{"formula": "the reaction Zr(CH3C(CH2)CH3)Cp2Cl* → ZrCp2Cl* + CH3C(CH2)CH3* on Al-terminated D023-ZrAl3(110)", "xc": "rev-vdW-DF2", "remark": "this method missed its lab check; no saddle was found on the path", "maximum energy along the proposed reaction path, relative to the adsorbed reactant [eV]": 0.18}
{"formula": "bare NiAl(110)", "case": "recoil ejection of Ni from the surface, kick along the outward normal to the Ni atom, which has 4 Ni-Ni and 6 Ni-Al bonds to the surface and lies 0.17 Å below the highest atom, 0.92 nm² cell at 0 K", "xc": "DFT-r2SCAN", "mean length of its Ni–Ni bonds with the surface prior to the kick [Å]": 2.83, "mean length of its Ni–Al bonds with the surface prior to the kick [Å]": 2.45, "net Bader charge of the kicked nickel atom prior to recoil [e]": -1.71, "average Bader charge on the bonded Al neighbours prior to recoil [e]": 1.60, "average Bader charge on the bonded Ni neighbours prior to recoil [e]": -1.70}
{"formula": "amorphous InZnO_x (In/Zn = 1/5)", "case": "O atom (neighbours Zn at 1.96 Å (which has 5 O), Zn at 2.00 Å (4 O), In at 2.10 Å (5 O), In at 2.35 Å (6 O)), defect-free quenched configuration #6, spectral broadening 1 eV, measured ZnO peak used as the energy calibration standard", "xc": "r2SCAN with a full core hole", "remark": "not checked against measurements; a learned potential made the glass", "cross section at the 1st of 3 maxima in the O K-edge NEXAFS spectrum [Mb]": 0.91, "oxygen K-edge photoabsorption cross section at peak 2 of 3 [Mb]": 0.66, "oxygen K-edge X-ray absorption cross section at peak 3 of 3 [Mb]": 0.61}
{"formula": "4H-SiC", "sg": "P6₃mc, hexagonal", "case": "vanadium at the silicon position, 4H, Si(k) site, charge state -1, 2 unpaired electrons", "xc": "PBEsol (partly with r2SCAN force constants) + T-matrix", "remark": "not checked against measurements; the defect's scattering is probably a little low; a charged defect's resonance can depend on the cell's size; leaves out scattering by the defect's spin or reorientation; from a small supercell, whose images affect the defect strongly; sensitive to a small gap between the defect's levels", "frequency of the lowest phonon-scattering resonance, sharp or broad, determined from scattering phase shifts [THz]": 4.5}
{"formula": "AlF₃", "case": "F primary knock-on atom (PKA), α-AlF₃ structure, struck atom bonded to 2 Al, 176-atom cell, T = 0 K, recoil about 3° off [-1010] and 78° off the nearest bond vector, passing 0.2 Å from the F atom 3.4 Å ahead, one 20.6 eV recoil run", "xc": "r2SCAN molecular dynamics", "number of aluminum vacancies remaining": 0.00, "number of fluorine vacancies remaining": 1, "total number of atoms left in interstitial, off-lattice or antisite positions": 1, "like-atom replacement count": 2, "final PKA displacement [Å]": 3.4}
{"formula": "clean Co(0001) surface", "case": "Si atom (bonded to 2 H, and to 3 Co of the surface; one of 2 alike) of intact adsorbed Si2H6, coverage 1.19 × 10¹⁴ cm⁻²", "xc": "PBEsol ΔSCF on r2SCAN+rVV10 geometries", "remark": "its lab check passed, but had no case like this; partly dissociated, with a bond stretched by over 18%; at best metastable, as a reacted form is lower", "E_B(Si 2p3/2) (E_F = 0, calibrated to one experimental line) [eV]": 99.89}
{"formula": "the reaction SiH4* → SiH3* + H* on Ni/Si-terminated NiSi(111) precovered with 1.9 Me-amd per nm²", "case": "1.54 nm² cell, Me-amd: N,N'-dimethylacetamidinate", "xc": "harmonic transition-state theory on rev-vdW-DF2", "remark": "this method missed its lab check on clean surfaces' barriers; the search may have missed a lower arrangement of the layer", "common logarithm of the reaction probability per surface collision from the gas phase at 300 °C, layer blocking not included": -3.4}
{"formula": "amorphous oxide with a metal composition of In:Ga:Zn = 1:3:2", "case": "Ga atom (bonded to 4 O; 3.09 Å from the defect) at an O vacancy with one H 2.1 Å away (charge -1; as H on metal; the missing O was bonded to 1 In, 1 Ga and 1 Zn; the metals nearest to the vacant site are Zn at 1.5 Å, Ga at 1.6 Å, In at 2.4 Å, Ga at 3.1 Å and Zn at 3.3 Å)", "xc": "HSE06 on r2SCAN geometries", "remark": "such values missed their lab check; a learned potential made the glass; the structure isn't a minimum in HSE06; metals trap two of the electrons, and in HSE06 such forms are almost never as stable as charge +1", "gallium-71 quadrupolar coupling C_Q [MHz]": 16.5}
{"formula": "Si–Si bond breaking by H₃PO₄ attack on Si(OH)₃-SiH₃ in water (cluster model for Si)", "case": "3 added explicit waters, c(etchant) = 1 mol/L, along the associative path", "xc": "ωB97M-V/C-PCM//B3LYP-D4", "remark": "this method missed its lab check", "free energy ΔG of the reaction intermediate referenced to infinitely separated reactants (adduct, 25 °C) [kJ mol⁻¹]": 43.7}
{"formula": "isolated Cr atom on suspended defect-free single-layer 2H-WSe₂, strained 4% biaxially in tension", "case": "initial adsorption site, periodic layer of 81 atoms per supercell", "xc": "HSE06+rVV10 on r2SCAN+rVV10 geometries", "remark": "the spin state depends on the k-mesh", "HOMO level, with the atom-side vacuum level as zero [eV]": -4.17, "absolute LUMO level on the vacuum scale, atom side [eV]": -3.88}
{"formula": "scission of the Si-N bond of Si(NH₂)₂(OH)-N(SiH₃)₂ (a Si3N4 model cluster) by H₂F₃⁻ in aqueous solution", "case": "3 added explicit waters, c(etchant) = 1 mol/L, along the associative path", "xc": "ωB97M-V/SMD//B3LYP-D4", "remark": "this method missed its lab check; in ωB97M-V/SMD it lies below a neighboring minimum, so is no barrier from that side", "G(TS4) − G(separated reactants) for H transfer at 25 °C [kJ mol⁻¹]": -12.6, "ΔG‡ of TS5 measured from the separated reactants (H-transfer step, 25 °C) [kJ mol⁻¹]": -11.4}
{"formula": "amorphous oxide with a metal composition of In:Ga:Zn = 3:2:1", "case": "In atom (bonded to 6 O; 3.12 Å from the defect) at interstitial H (charge +1; as a hydroxyl; nearest metals In at 2.4 Å, In at 2.6 Å, Ga at 3.0 Å, In at 3.1 Å and In at 3.3 Å)", "xc": "DFT-r2SCAN", "remark": "not checked against measurements; a learned potential made the glass; without the cell's charged background, about 0.2 eV higher per unit of positive charge; with the core hole its sign may differ", "initial-state contribution to the In 1s binding energy shift from the average over In atoms in the defect-free film [eV]": -0.26, "ΔE_B(In 1s, initial state) with respect to the same site in the defect-free cell [eV]": 0.07}